First-principles data

compound & system & method & remark & result \\
\hline
Si0.5Ge0.5(100)-(2×1), with one Cl on each dimer atom & etch step (*Si)SiCl3 + Cl(g) → *Si• + SiCl4(g) (Cl• breaking the last Si-Si back bond; once the site has reacted with 2 Cl2), at a site where one Si atom starts bonded to Cl at 2.05, Cl at 2.06, Cl at 2.06, Si at 2.46 Å, 1.22 nm² cell & r2SCAN+rVV10 & includes the strain of a crowded layer; one random arrangement of the alloy & Si-Cl distance at the transition state (a bond that the reaction forms) 2.87 Å; Si-Si distance at the transition state (a bond that the reaction breaks) 2.54 Å; lower bound on the transition state's imaginary frequency 233 cm-1 \\
amorphous SiO$_{2}$ terminated with free OH groups at 1.4 per nm² & etch step (*O)3Si(OH) + HCl(g) → (*O)2SiCl(OH) + *OH (HCl breaking the Si-O back bond), Si site with initial Si-O bond lengths of 1.62, 1.63, 1.65 and 1.66 Å, cleavage of the 1.66 Å bond, 1.45 nm² surface cell & r2SCAN+rVV10 & one patch of a glass that a learned potential made; one site of one small amorphous model; the surface is metastable, as it has a lower form & Si-Cl distance at the transition state (a bond that the reaction forms) 2.83 Å; O-H distance at the transition state (a bond that the reaction forms) 1.06 Å; Cl-H distance at the transition state (a bond that the reaction breaks) 1.73 Å; Si-O distance at the transition state (a bond that the reaction breaks) 1.87 Å \\